First-principles data

At the PET-OMat-S (machine-learned potential) level, Ba4MnZn3Ge4 [I-42m] shows an elastic stiffness coefficient c44 of 14.86 GPa, a Poisson's ratio from the Hill-averaged bulk and shear moduli of 0.255, a polycrystalline longitudinal sound velocity of 3.262 km s⁻¹, a S-wave velocity of the polycrystalline material of 1.871 km s⁻¹ and a θ_D from the mean sound velocity of 206.1 K.
At the DFT (PBEsol) level, Cd4HgSeTe4 [R3m, #160] shows an elastic stiffness coefficient c44 of 12.34 GPa, a Poisson's ratio from the Hill-averaged bulk and shear moduli of 0.352, a polycrystalline longitudinal sound velocity of 3.146 km s⁻¹, a S-wave velocity of the polycrystalline material of 1.504 km s⁻¹ and a θ_D from the mean sound velocity of 157.0 K.
According to PET-OMat-S (machine-learned potential), WCu4Al3 [P4/mmm, #123] has an elastic stiffness coefficient c44 of 77.43 GPa, a Poisson's ratio from the Hill-averaged bulk and shear moduli of 0.349, a polycrystalline longitudinal sound velocity of 4.978 km s⁻¹, a S-wave velocity of the polycrystalline material of 2.400 km s⁻¹ and a θ_D from the mean sound velocity of 338.8 K.
According to PET-OMat-S (machine-learned potential), Sr2Cu2PAs [P-6m2] has an elastic stiffness coefficient c44 of 34.70 GPa, a Poisson's ratio from the Hill-averaged bulk and shear moduli of 0.225, a polycrystalline longitudinal sound velocity of 4.701 km s⁻¹, a S-wave velocity of the polycrystalline material of 2.800 km s⁻¹ and a θ_D from the mean sound velocity of 330.0 K.
At the Stillinger-Weber (force field) level, CdHgZn3Te5 [R3m] shows an elastic stiffness coefficient c44 of 15.54 GPa, a Poisson's ratio from the Hill-averaged bulk and shear moduli of 0.328, a polycrystalline longitudinal sound velocity of 3.452 km s⁻¹, a S-wave velocity of the polycrystalline material of 1.748 km s⁻¹ and a θ_D from the mean sound velocity of 186.8 K.
According to PET-OMAD-S (machine-learned potential), Pt5Al [P4/mmm, #123] has an elastic stiffness coefficient c44 of 64.96 GPa, a Poisson's ratio from the Hill-averaged bulk and shear moduli of 0.385, a polycrystalline longitudinal sound velocity of 4.115 km s⁻¹, a S-wave velocity of the polycrystalline material of 1.780 km s⁻¹ and a θ_D from the mean sound velocity of 244.4 K.
According to PET-OMAD-S (machine-learned potential), Ba3In2Zn [P4/mmm, #123] has an elastic stiffness coefficient c44 of 20.00 GPa, a Poisson's ratio from the Hill-averaged bulk and shear moduli of 0.266, a polycrystalline longitudinal sound velocity of 2.768 km s⁻¹, a S-wave velocity of the polycrystalline material of 1.563 km s⁻¹ and a θ_D from the mean sound velocity of 158.3 K.
At the DFT (PBEsol) level, Fe2GaGe [Fm-3m] shows an elastic stiffness coefficient c44 of 90.13 GPa, a Poisson's ratio from the Hill-averaged bulk and shear moduli of 0.315, a polycrystalline longitudinal sound velocity of 5.962 km s⁻¹, a S-wave velocity of the polycrystalline material of 3.097 km s⁻¹ and a θ_D from the mean sound velocity of 457.3 K.
According to PET-OMat-S (machine-learned potential), SnGeSi4 [P3m1, #156] has an elastic stiffness coefficient c44 of 40.39 GPa, a Poisson's ratio from the Hill-averaged bulk and shear moduli of 0.229, a Vickers hardness predicted by an empirical model of 6.840 GPa, a polycrystalline longitudinal sound velocity of 5.974 km s⁻¹, a S-wave velocity of the polycrystalline material of 3.541 km s⁻¹ and a θ_D from the mean sound velocity of 409.0 K.
At the SevenNet-0 (machine-learned potential) level, ScZnAg2 [P4mm, #99] shows an elastic stiffness coefficient c44 of 22.71 GPa and a Poisson's ratio from the Hill-averaged bulk and shear moduli of 0.416.
At the SevenNet-0 (machine-learned potential) level, Sc4N3 [I4/mmm, #139] shows an elastic stiffness coefficient c44 of 73.82 GPa, a Poisson's ratio from the Hill-averaged bulk and shear moduli of 0.284, a polycrystalline longitudinal sound velocity of 8.274 km s⁻¹, a S-wave velocity of the polycrystalline material of 4.543 km s⁻¹ and a θ_D from the mean sound velocity of 637.2 K.
According to PET-OMAD-S+D3(BJ) (machine-learned potential), Sn4TiS4Se6 [P3m1, #156] has an elastic stiffness coefficient c44 of 15.81 GPa and a Poisson's ratio from the Hill-averaged bulk and shear moduli of 0.265.
At the DFT (PBEsol) level, Cu2MgGeSe4 [I-42m] shows an elastic stiffness coefficient c44 of 31.61 GPa, a Poisson's ratio from the Hill-averaged bulk and shear moduli of 0.341, a polycrystalline longitudinal sound velocity of 4.341 km s⁻¹, a S-wave velocity of the polycrystalline material of 2.132 km s⁻¹ and a θ_D from the mean sound velocity of 253.4 K.
According to MACE-MPA-0 (machine-learned potential), NbVP [P-62m, #189] has an elastic stiffness coefficient c44 of 150.0 GPa, a Poisson's ratio from the Hill-averaged bulk and shear moduli of 0.295, a polycrystalline longitudinal sound velocity of 7.705 km s⁻¹, a S-wave velocity of the polycrystalline material of 4.156 km s⁻¹ and a θ_D from the mean sound velocity of 575.3 K.
According to PET-OMAD-S (machine-learned potential), Au3NbSe3Te [R3m, #160] has an elastic stiffness coefficient c44 of 18.12 GPa, a Poisson's ratio from the Hill-averaged bulk and shear moduli of 0.305, a polycrystalline longitudinal sound velocity of 2.451 km s⁻¹, a S-wave velocity of the polycrystalline material of 1.298 km s⁻¹ and a θ_D from the mean sound velocity of 142.3 K.
According to PET-OMAD-S (machine-learned potential), Ti4GaSn [P-6m2, #187] has an elastic stiffness coefficient c44 of 54.32 GPa, a Poisson's ratio from the Hill-averaged bulk and shear moduli of 0.303, a polycrystalline longitudinal sound velocity of 5.597 km s⁻¹, a S-wave velocity of the polycrystalline material of 2.973 km s⁻¹ and a θ_D from the mean sound velocity of 386.7 K.
According to MACE-MPA-0 (machine-learned potential), Sr2CuAuO4 [P4/mmm, #123] has an elastic stiffness coefficient c44 of 7.43 GPa, a Poisson's ratio from the Hill-averaged bulk and shear moduli of 0.362, a polycrystalline longitudinal sound velocity of 3.975 km s⁻¹, a S-wave velocity of the polycrystalline material of 1.849 km s⁻¹ and a θ_D from the mean sound velocity of 247.6 K.
At the PET-OMAD-S (machine-learned potential) level, SrAuCuGe2 [I-4m2, #119] shows an elastic stiffness coefficient c44 of 7.25 GPa, a Poisson's ratio from the Hill-averaged bulk and shear moduli of 0.384, a polycrystalline longitudinal sound velocity of 3.466 km s⁻¹, a S-wave velocity of the polycrystalline material of 1.505 km s⁻¹ and a θ_D from the mean sound velocity of 188.1 K.
As measured, CaWO4 (I41/a) has a C44 of 33.7 GPa (scheelite, single crystal, 298 K), a Poisson's ratio of 0.29, a longitudinal speed of sound of 4.553 km/s (tetragonal, 295 K, Hill average of measured adiabatic single-crystal elastic constants), a transverse speed of sound of 2.466 km/s (tetragonal, 293 K, Hill average of measured adiabatic single-crystal elastic constants) and a Debye temperature of 246.5 K (from elastic constants extrapolated to 0 K, counting 2 ions (Ca, WO4) per formula unit). According to PET-OMAD-S (machine-learned potential), scheelite-type calcium tungsten oxide has an elastic stiffness coefficient c44 of 28.65 GPa, a maximum zone-centre vibrational frequency of the computational cell of 897.6 cm⁻¹, a Poisson's ratio from the Hill-averaged bulk and shear moduli of 0.348, a polycrystalline longitudinal sound velocity of 4.357 km s⁻¹, a S-wave velocity of the polycrystalline material of 2.104 km s⁻¹ and a θ_D from the mean sound velocity of 300.9 K.
At the DFT (PBEsol) level, Ba2Ni3 [P-3m1, #164] shows an elastic stiffness coefficient c44 of 1.30 GPa and a Poisson's ratio from the Hill-averaged bulk and shear moduli of 0.327.
According to PET-OMAD-S+D3(BJ) (machine-learned potential), HgZn3S2Te2 [R3m, #160] has an elastic stiffness coefficient c44 of 17.73 GPa, a Poisson's ratio from the Hill-averaged bulk and shear moduli of 0.349, a polycrystalline longitudinal sound velocity of 3.720 km s⁻¹, a S-wave velocity of the polycrystalline material of 1.793 km s⁻¹ and a θ_D from the mean sound velocity of 208.4 K.
At the PET-OMat-S (machine-learned potential) level, MoTa2V3C3 [P3m1] shows an elastic stiffness coefficient c44 of 74.80 GPa, a Poisson's ratio from the Hill-averaged bulk and shear moduli of 0.305, a polycrystalline longitudinal sound velocity of 6.114 km s⁻¹, a S-wave velocity of the polycrystalline material of 3.237 km s⁻¹ and a θ_D from the mean sound velocity of 467.6 K.
According to HSE06 hybrid DFT, Ba2ZnAl7 [P-4m2, #115] has an elastic stiffness coefficient c44 of 27.31 GPa, a Poisson's ratio from the Hill-averaged bulk and shear moduli of 0.245, a polycrystalline longitudinal sound velocity of 5.092 km s⁻¹, a S-wave velocity of the polycrystalline material of 2.961 km s⁻¹ and a θ_D from the mean sound velocity of 342.4 K.
At the PET-OMat-S (machine-learned potential) level, TaZr3C2N2 [P-6m2, #187] shows an elastic stiffness coefficient c44 of 118.3 GPa, a Poisson's ratio from the Hill-averaged bulk and shear moduli of 0.248, a polycrystalline longitudinal sound velocity of 7.054 km s⁻¹, a S-wave velocity of the polycrystalline material of 4.084 km s⁻¹ and a θ_D from the mean sound velocity of 587.8 K.
At the PET-OMat-S (machine-learned potential) level, HgZnSn2Sb4 [I-4, #82] shows an elastic stiffness coefficient c44 of 23.09 GPa, a Poisson's ratio from the Hill-averaged bulk and shear moduli of 0.310, a polycrystalline longitudinal sound velocity of 3.096 km s⁻¹, a S-wave velocity of the polycrystalline material of 1.623 km s⁻¹ and a θ_D from the mean sound velocity of 165.9 K.
At the MACE-MPA-0+D3(BJ) (machine-learned potential) level, La2Zr2O5Te2 [I4/mmm, #139] (remark: doubtful: it relaxed to a cell whose proportions differ from the given one's by over 8%) shows an elastic stiffness coefficient c44 of 22.34 GPa, a Poisson's ratio from the Hill-averaged bulk and shear moduli of 0.325, a polycrystalline longitudinal sound velocity of 5.080 km s⁻¹, a S-wave velocity of the polycrystalline material of 2.585 km s⁻¹ and a θ_D from the mean sound velocity of 316.4 K.
At the PET-OMAD-S (machine-learned potential) level, CuTlSe2 [P-4m2, #115] shows an elastic stiffness coefficient c44 of 28.51 GPa, a Poisson's ratio from the Hill-averaged bulk and shear moduli of 0.345, a polycrystalline longitudinal sound velocity of 3.408 km s⁻¹, a S-wave velocity of the polycrystalline material of 1.659 km s⁻¹ and a θ_D from the mean sound velocity of 189.4 K.
According to MACE-MPA-0 (machine-learned potential), HfPtCuSi2 [I-4m2, #119] has an elastic stiffness coefficient c44 of 67.57 GPa, a Poisson's ratio from the Hill-averaged bulk and shear moduli of 0.349, a polycrystalline longitudinal sound velocity of 4.891 km s⁻¹, a S-wave velocity of the polycrystalline material of 2.353 km s⁻¹ and a θ_D from the mean sound velocity of 319.8 K.
According to PET-OMAD-S (machine-learned potential), CdHg4S5 [I-4, #82] has an elastic stiffness coefficient c44 of 23.20 GPa, a Poisson's ratio from the Hill-averaged bulk and shear moduli of 0.385, a polycrystalline longitudinal sound velocity of 3.330 km s⁻¹, a S-wave velocity of the polycrystalline material of 1.440 km s⁻¹ and a θ_D from the mean sound velocity of 165.2 K.
At the DFT (PBEsol) level, In2GaP2Sb [I-4m2, #119] shows an elastic stiffness coefficient c44 of 33.37 GPa, a Poisson's ratio from the Hill-averaged bulk and shear moduli of 0.299, a Vickers hardness predicted by an empirical model of 4.223 GPa, a polycrystalline longitudinal sound velocity of 4.372 km s⁻¹, a S-wave velocity of the polycrystalline material of 2.343 km s⁻¹ and a θ_D from the mean sound velocity of 262.1 K.
At the MACE-MPA-0 (machine-learned potential) level, MgWCl6 [R-3, #148] shows an elastic stiffness coefficient c44 of 21.30 GPa, a Poisson's ratio from the Hill-averaged bulk and shear moduli of 0.156, a polycrystalline longitudinal sound velocity of 3.470 km s⁻¹, a S-wave velocity of the polycrystalline material of 2.215 km s⁻¹ and a θ_D from the mean sound velocity of 250.5 K.
At the SevenNet-l3i5 (machine-learned potential) level, LaAuZn2Ga [I-4m2] shows an elastic stiffness coefficient c44 of 23.65 GPa, a Poisson's ratio from the Hill-averaged bulk and shear moduli of 0.395, a polycrystalline longitudinal sound velocity of 3.472 km s⁻¹, a S-wave velocity of the polycrystalline material of 1.448 km s⁻¹ and a θ_D from the mean sound velocity of 177.8 K.